| Crystal | Space group | Case | measured | Method | Result |
|---|---|---|---|---|---|
| Mg4ZrSnO8 | P2/m | +4.5% biaxial strain in the (001) plane, other dimensions held | - | r²SCAN | hole mass (harmonic mean over directions) 2.153 m_e; energy relative to the unstrained cell 42.04 meV/atom; mean in-plane stress, positive in tension 11.83 GPa |
| wurtzite ZnO | P63mc | -0.8% uniaxial strain along [1-100] | unstrained ZnO (P63mc): band gap 3.2 eV (bulk) | r²SCAN+D3(BJ)-ATM | theoretical smallest direct gap 1.233 eV |
| Cr2Tl | I4/mmm | +1% uniaxial strain along [001] | - | LDA | lowest optical phonon at the zone centre (negative if imaginary) 119.4 cm⁻¹ |
| TaNb4C5 | P-6m2 | - | - | PET-OMAD-S (machine-learned potential) | energy of formation -0.25 eV per atom |
| ordered Ga2Se1.5Te1.5 | P2/m | - | - | r²SCAN+rVV10 | density of states within about 0.2 eV of the Fermi level 0.273 states/eV per atom |
| RuCo2Si6 | P-3m1 | at 5 GPa | - | rev-vdW-DF2 | density of states within about 0.2 eV of the Fermi level 0.355 states/eV per atom |
| TiSi2C3 | P63mc | - | - | GW (G0W0 from PBE) | theoretical smallest direct gap 1.786 eV |
| NbW6 | C2/m | +1% biaxial strain in the (001) plane | - | WC | density of states within about 0.2 eV of the Fermi level 0.382 states/eV per atom |
| wurtzite MgO | P63mc | -0.8% uniaxial strain along [1-100] | - | MACE-MPA-0+D3(BJ) (machine-learned potential) | lowest optical phonon at the zone centre (negative if imaginary) 177.4 cm⁻¹ |
| Ba5MoCr4O15 | Amm2 | - | - | r²SCAN | largest spin moment on one atom 2.600 μB |
| Sb2STe2 | R3m | - | - | PBEsol+D3(BJ) | volume 27.0 Å³ per atom |
| WMoSi | P3m1 | - | - | PBE | density of states within about 0.2 eV of the Fermi level 0.772 states/eV per atom; mean Fermi velocity 3.292 10⁵ m/s |